Simulation summary

Within PBEsol (partly with r2SCAN force constants) + T-matrix, H on C's site in 3C-SiC (space group F-43m) (neutral, 1 unpaired electron, H relaxed off the site) (remark: not checked against measurements; leaves out scattering by the defect's spin or reorientation; from a small supercell, whose images affect the defect strongly) is found to have a lowest frequency of resonant phonon scattering, identified from phase shifts, sharp or broad of 4.9 THz.